Calculated properties

Compound  Space group  Theory  Small-sphere absorption in water over the 400–700 nm range [μm²/μm³]  Small-sphere absorption in water over the 700–1350 nm range [μm²/μm³]
CaPdZn  C2/m, No. 12  DFT-r2SCAN  27  5.8
PdZr2S4  Fd-3m  DFT-r2SCAN  18  4.6
Ni21Zn2B20  I4/mmm, No. 139  DFT-r2SCAN  16  6.7
ZrCuGe2  P4/nmm  DFT-r2SCAN  13  4.8
Ba2Ir3PdSn4  P-4m2  DFT-r2SCAN  26  6.5
In8SnBi2  Immm  DFT-r2SCAN  6.7  1.7
La2Zn5Ga3  Ibam, No. 72  DFT-r2SCAN  14  6.1
LiSmCu2P2  P-3m1  DFT-r2SCAN  12  4.1
Y6Sb2AsTe3  C2/m, No. 12  r2SCAN+rVV10  11  16
Y2Sb2O  C2/m, No. 12  r2SCAN+rVV10  11  5.4
ScAgAu2Zn2  P-3m1  DFT-r2SCAN  23  3.7
ScIr5Ga4  P4/mmm  DFT-r2SCAN  15  7.2
TiRh2Au  P4/mmm, No. 123  DFT-r2SCAN  6.9  2.3
La2AuO4  I4/mmm, No. 139  DFT-r2SCAN  3.0  31
Ir2Ga9  Pc, No. 7  DFT-r2SCAN  8.4  3.4
Sr3Ir4Ge4  Immm, No. 71  DFT-r2SCAN  19  5.3
SrTi2Nb2O6  P4/mmm, No. 123  r2SCAN+U  21  9.4
SrNi2In5  Immm  DFT-r2SCAN  15  4.6
MnRh2Al3  P4/mmm, No. 123  DFT-r2SCAN  18  6.4
Y3Ru2Sn3  C2/m  DFT-r2SCAN  15  5.4
Ba2Pd4Ge3Bi  P-4m2, No. 115  DFT-r2SCAN  29  5.2
Zr2CrRh  P4/mmm, No. 123  DFT-r2SCAN  14  3.9
Ti2PtSi2  C2/m, No. 12  DFT-r2SCAN  14  4.9
SrCu5Ga7  Imm2, No. 44  DFT-r2SCAN  11  3.0
NbRhZn2  F-43m, No. 216  DFT-r2SCAN  10  1.3
V2MnRh  P4/mmm, No. 123  DFT-r2SCAN  13  4.7
Nb3InSn  P21/m, No. 11  DFT-r2SCAN  11  4.6
ScRh3C  Pm-3m, No. 221  DFT-r2SCAN  9.5  3.5
La5S6  C2/m, No. 12  r2SCAN+rVV10  11  29
CaIn  I4/mmm, No. 139  DFT-r2SCAN  23  5.3
ZrTiMn2  P4/mmm, No. 123  DFT-r2SCAN  17  7.5
TiRh6Ir  Fm-3m  DFT-r2SCAN  7.7  2.0